DFT results

Compound & Space group & Case & Theory & Formation energy of a neutral O vacancy including the random phase approximation correction [eV] \\
\hline
GaO$_{3}$Si & No. 162 & V$_\text{O}$[0] center & r2SCAN with the RPA's correction & 6.18 \\
GeHf$_{3}$O$_{8}$ & No. 121 & V$_\text{O}$[0] center & r2SCAN with the RPA's correction & 4.54 \\
tetragonal spinel MnO$_{4}$V$_{2}$ & No. 141 & v$_\text{O}$[0] center & r2SCAN with the RPA's correction & 5.45 \\
IrNaO$_{2}$ & No. 166 & V$_\text{O}$[0] center & r2SCAN with the RPA's correction & 3.40 \\